Compound, Case, Method, Remark, Result
"hydroxylated hexagonal La2O3(0001), with 10.0 OH per nm²", "band of the O-H stretch of hydrogen-bonded OH bonded to Hf and two La (one mode per cell) at the reacting site before the step O-HfCl3* + H2O → O-HfCl2(OH)* + HCl (earlier: HfCl4 binds at O-H and loses Cl as HCl), 1.2 nm² cell", r2SCAN+rVV10, not checked against measurements; one of several forms of this termination, IR intensity per cell with the field normal to the surface 0.0 km/mol
the product complex of the gas-phase reaction Ru(cyclo[CHCHCHCHN])(EtCp) + Si(O)(OSiH3)3 → Ru(cyclo[C(CHCH3)CHCHCHCH])(cyclo[CHCHCHCHN]) + Si(OH)(OSiH3)3, "doublet; second reactant: a molecular model of a non-bridging oxygen, which is an Si-O radical; surface modeled: silica", ωB97X-D3(BJ), -, d(C–H) for the bond broken by the reaction 4.56 angstrom; carbon-hydrogen bond order from Mayer analysis for the bond that the reaction breaks 0.00; O–H distance (bond formed in the reaction) 1.00 angstrom; oxygen-hydrogen bond order from Mayer analysis for the bond that the reaction forms 0.90